DFT results

Formula & Symmetry & Method & Average Bader volume of Cr [Å^3] & Average Bader volume of P [Å^3] & Average Bader volume of O [Å^3] \\
\hline
chromium metaphosphate & P2₁/c, #14 & r²SCAN+U & 7.5 & 2.9 & 16.3 \\